With r²SCAN on HSE06 geometries, we obtain for the P_Si-Cᵢ complex in 4H-silicon carbide (4H polytype, charge +1, spin 1, on the hexagonal site of Si, about Cs symmetry, nucleus: C with 1 C at 1.36 Å and 2 Si at 1.79 Å, part of the defect and with the most spin) a net spin within the atom's Voronoi cell of 0.698 electrons.
Calculations on the Al_Si-Al_Si complex in silicon (charge -1, spin 1/2, about D3d symmetry, nucleus: Si with 4 Si at 2.35 to 2.36 Å, 3.74 Å from the atom with the most spin, mean of 6 alike) with PBEsol on HSE06 geometries yield a net spin within the atom's Voronoi cell of 0.027 electrons.
Calculations on the v_Ge-v_Si complex in zinc-blende Si₀.₅Ge₀.₅ (an ordered alloy, charge -1, spin 1/2, about C1 symmetry, nucleus: Si with 3 Ge at 2.40 to 2.51 Å, 5.75 Å from the atom with the most spin) with HSE (remark: the ground state is unsure; sensitive to the k-mesh) yield a net spin within the atom's Voronoi cell of -0.044 electrons, a s contribution to the site's PAW-sphere spin magnetisation of -0.008 electrons, a p-orbital spin population in the atom's PAW sphere of -0.016 electrons and a d-projected spin magnetization within the atom's PAW sphere of 0.001 electrons.
With HSE, we obtain for Feᵢ in baddeleyite-type hafnium oxide (charge -1, spin 1/2, about C1 symmetry, nucleus: Hf with 7 O at 2.08 to 2.28 Å and 1 Fe at 2.74 Å, 2.74 Å from the atom with the most spin) a net spin within the atom's Voronoi cell of -0.114 electrons, a s contribution to the site's PAW-sphere spin magnetisation of -0.001 electrons, a p-orbital spin population in the atom's PAW sphere of -0.002 electrons and a d-projected spin magnetization within the atom's PAW sphere of -0.099 electrons.
Calculations on Cuᵢ in sapphire (alumina) (charge +3, spin 1, about S6 symmetry, nucleus: Cu with 6 O at 1.92 Å, part of the defect and with the most spin) with DD-PBE0 on HSE06 geometries yield a net spin within the atom's Voronoi cell of 1.045 electrons.
Calculations on the Al_Si-v_N complex in β-silicon nitride (P6₃/m, no. 176) (charge -1, spin 1/2, on the N site with 3 Si at a mean 1.73 Å, about Cs symmetry, nucleus: Si with 3 N at 1.75 to 1.76 Å, 3.02 Å from the atom with the most spin) with r²SCAN on HSE06 geometries yield a net spin within the atom's Voronoi cell of 0.263 electrons.
Calculations on Pᵢ in indium phosphide (charge +2, spin 1/2, about C3v symmetry, nucleus: In with 4 P at 2.54 to 2.63 Å, 3.42 Å from the atom with the most spin, mean of 3 alike) with HSE (remark: this charge is never the stable one) yield a net spin within the atom's Voronoi cell of 0.016 electrons, a s contribution to the site's PAW-sphere spin magnetisation of 0.003 electrons, a p-orbital spin population in the atom's PAW sphere of 0.008 electrons and a d-projected spin magnetization within the atom's PAW sphere of 0.004 electrons.
With DD-PBE0 on HSE06 geometries, we obtain for the C_O-Cuᵢ complex in alpha-quartz silica (P3₂21, no. 154) (charge +1, spin 1, about C1 symmetry, nucleus: Cu with 1 C at 1.90 Å and 3 O at 2.05 to 2.11 Å, part of the defect, 1.9 Å from the atom with the most spin) (remark: the ground state is unsure) a net spin within the atom's Voronoi cell of 0.613 electrons.
With DD-PBE0 on HSE06 geometries, we obtain for P on Si's site in Si2N2O (Cmc21) (charge 0, spin 1/2, about C1 symmetry, nucleus: Si with 1 O at 1.62 Å and 3 N at 1.71 to 1.73 Å, 3.02 Å from the atom with the most spin) (remark: this charge is never the stable one) a net spin within the atom's Voronoi cell of 0.012 electrons.
With HSE, we obtain for a vacancy of Ga next to interstitial H in zinc-blende GaAs (F-43m) (charge 0, spin 1, about Cs symmetry, nucleus: As with 3 Ga at 2.44 to 2.47 Å, 3.68 Å from the atom with the most spin) (remark: the ground state is unsure) a net spin within the atom's Voronoi cell of 0.245 electrons, a s contribution to the site's PAW-sphere spin magnetisation of 0.021 electrons, a p-orbital spin population in the atom's PAW sphere of 0.125 electrons and a d-projected spin magnetization within the atom's PAW sphere of 0.001 electrons.
With PBEsol on HSE06 geometries, we obtain for the v_O-v_O complex in cubic yttrium oxide (charge -1, spin 1/2, about C2 symmetry, nucleus: Y with 5 O at 2.23 to 2.33 Å, 3.56 Å from the atom with the most spin, mean of 2 alike) a net spin within the atom's Voronoi cell of 0.006 electrons.
Calculations on P_O in monoclinic gallium oxide (charge +2, spin 1/2, on the O site with 3 Ga at a mean 1.91 Å, about C1 symmetry, nucleus: P with 1 O at 1.64 Å and 2 Ga at 2.24 to 2.38 Å, part of the defect and with the most spin) with DD-PBE0 on HSE06 geometries (remark: this charge is never the stable one) yield a net spin within the atom's Voronoi cell of 0.593 electrons.